r²SCAN+rVV10 run on tetragonal AgAuF₄(110) on top of tetragonal BaTiO₃(110) finished: work of separation per unit area = 0.862 J/m2, shortest nearest-neighbor distance across the interface = 2.10 Å, dipole potential step across the interface = -0.796 eV